Computed values

Compound  Symmetry  Case  Method  Remark  Result
tetragonal Ca3 In12 Mg1  P4/mmm  -  r2SCAN meta-GGA  doubtful  density of states within about 0.4 eV of the Fermi energy 0.449 states/eV per atom
tetragonal Ge3 Ir4 Mg1 Sr2  P4̄m2  point defect V_Ir (q = 0) (site 1 of 3), 30-atom cell  HSE06 hybrid DFT  -  density of states within about 0.4 eV of the Fermi energy 0.347 states/eV per atom
MnP-type tungsten monophosphide  -  (010)-oriented surface, 4.8 Å film  rMS-RPBEl  doubtful: it includes the strain energy of another functional's geometry  specific surface energy 2.04 J/m^2
ilmenite-type ZnGeO3  R-3  Ni substituting for Zn, 1 in 8  r2SCAN meta-GGA  -  total spin magnetic moment of the cell 2 Bohr magnetons; maximum site-projected spin moment 1.690 Bohr magnetons
orthorhombic N1 Sc3 Zn1  Cmcm  (110)-oriented surface, 12.5 Å film  DFT (PBEsol)  -  specific surface energy 1.54 J/m^2
rhombohedral Al1 Cr3 Hf2  R3̄m  point defect Al_Hf (q = 0), 24-atom cell, from the pure elements  rMS-RPBEl  doubtful: it includes the strain energy of another functional's geometry  energy of formation 0.37 eV
cubic Co1 Ge1 Ir1 Mn1  F4̄3m  point defect Sn_Ge, 25% Sn  rVV10  -  density of states within about 0.4 eV of the Fermi energy 0.393 states/eV per atom; degree of spin polarisation around E_F 47.89 %; total spin magnetic moment of the cell 20.02 Bohr magnetons; maximum site-projected spin moment 3.322 Bohr magnetons
rhombohedral Ac1 Se2 Tl1  R3̄m  (112̄0)-oriented surface, 6.8 Å film  r2SCAN+SOC  doubtful: it includes the strain energy of another functional's geometry  specific surface energy 0.69 J/m^2
rhombohedral Cl6 Ir1 Li1 Na2  R3  point defect Naᵢ (q = 0), 40-atom cell  r2SCAN meta-GGA  -  calculated largest gap near E_F 1.848 eV; calculated ε(lowest unoccupied) − ε(highest occupied) 0.000 eV
tetragonal Cr1 Nb1 Ni14  P4/mmm  -  mBEEF  -  density of states within about 0.4 eV of the Fermi energy 0.819 states/eV per atom; degree of spin polarisation around E_F -29.02 %; maximum site-projected spin moment 2.618 Bohr magnetons
monoclinic Cd2 P4 Sr3  C2/m  point defect C_P (8-fold site), 1 in 16  r2SCAN meta-GGA  -  substitutional energy 3.67 eV
cubic Ir1 Rh3  Pm3̄m  (111)-oriented surface, 4.4 Å film  HSE12s  -  electron work function 5.34 eV
trigonal Ge1 Pd1 Pt1  P31m  point defect V_Pd (q = 0), 27-atom cell  r2SCAN meta-GGA  -  density of states within about 0.4 eV of the Fermi energy 0.239 states/eV per atom
orthorhombic N2 Pb1 S2  P2₁2₁2₁  -  DD-r2SCANH  -  calculated largest gap near E_F 2.079 eV; calculated ε(lowest unoccupied) − ε(highest occupied) 2.079 eV
cubic Ag1 Au1 Sc1 Y1  F4̄3m  (110)-oriented surface, 7.4 Å film  r2SCAN meta-GGA  -  electron work function 3.40 eV
trigonal B2 C8 Hg1 N8  P3̄m1  2D form, 2 layers  rVV10  -  calculated electronic band gap 4.24 eV
tetragonal Ir1 Rh8  I4/mmm  -  r2SCAN meta-GGA  -  unit-cell edge length a 8.071 Å; unit-cell edge length c 3.804 Å
LiBa2ReN4  P21/m  W substituting for Re, 1 in 4  r2SCAN meta-GGA  -  total spin magnetic moment of the cell 1 Bohr magnetons; maximum site-projected spin moment 0.485 Bohr magnetons
tetragonal As1 In3 P1 Sb1  P4̄m2  point defect Mg_In (next to 2 As and 2 P), 1 in 12  SCAN+rVV10  doubtful: it includes the strain energy of another functional's geometry  substitutional energy -0.16 eV
Li2InGaSe4  I-4  Si substituting for Ga, 1 in 5  vdW-DF-cx  -  calculated largest gap near E_F 1.885 eV; calculated ε(lowest unoccupied) − ε(highest occupied) 0.000 eV
rhombohedral Fe4 Ni3  R3m  -  r2SCAN meta-GGA  -  average volume per atom 11.4 Å3/atom
Ga1 In1 Te1  -  thin (112̄0)-oriented layer, about 8 Å thick, with Y for the outermost In  DFT-LDA  -  calculated electronic band gap 0.00 eV
hexagonal Al1 Ca2 Zn3  P6₃/mmc  point defect Mg_Zn, 1 in 18  DFT (PBEsol)  -  density of states within about 0.4 eV of the Fermi energy 0.428 states/eV per atom
monoclinic S5 Se5 Ta2 W3  Cm  point defect V_S (q = 0) (site 2 of 5), 30-atom cell  HLE17  -  density of states within about 0.4 eV of the Fermi energy 0.356 states/eV per atom
orthorhombic gallium(II) oxide (GaO)  Immm  -  r2SCAN+D3(BJ)  -  enthalpy of formation -1.71 eV per atom
monoclinic As2 Ga5 N2 P1  Cm  point defect V_N (q = 0) (site 1 of 2), 30-atom cell, from the pure elements  r2SCAN+D3(BJ)  -  energy of formation 1.32 eV
tetragonal Bi2 Cu1 Pd9  P4/mmm  point defect Sb_Bi, 1 in 4  HSE12  -  density of states within about 0.4 eV of the Fermi energy 0.340 states/eV per atom
monoclinic Ba4 Br2 Pd1 Pt1  P2/m  point defect V_Pt (q = 0), 32-atom cell, from the pure elements  HSE06 hybrid DFT  doubtful: it includes the strain energy of another functional's geometry  energy of formation 1.98 eV
hexagonal Al3 Cr1  P6₃/mmc  (0001)-oriented surface, 4.5 Å film  DFT (PBEsol)  -  density of states within about 0.2 eV of the Fermi energy 0.798 states/eV per atom; degree of spin polarisation around E_F 12.71 %; maximum site-projected spin moment 2.149 Bohr magnetons; MCA energy (positive for easy-axis anisotropy) 0.017 meV/atom; MCA energy per film area (positive: easy axis, negative: easy plane) 0.088 mJ/m²; orbital magnetic moment of the most magnetic element 0.002 Bohr magnetons
cubic P1 V3  Pm3̄n  point defect Oᵢ (q = 0), 32-atom cell  BLYP  doubtful: the average over energy may be far from the value at the Fermi level itself, and can even change the other way  density of states within about 0.4 eV of the Fermi energy 0.661 states/eV per atom
orthorhombic Ca2 Ge1 In2 Sr1  Cmcm  (010)-oriented surface, 5.8 Å film  r2SCAN meta-GGA  -  density of states within about 0.2 eV of the Fermi energy 0.472 states/eV per atom
TaIrSi  Pnma  (001) surface, 10.9 Å film  r2SCAN+D3(BJ)  -  density of states within about 0.2 eV of the Fermi energy 0.595 states/eV per atom